GaAlB₂P₄ [Amm2] by WC → theoretical electronic band gap 0.7 eV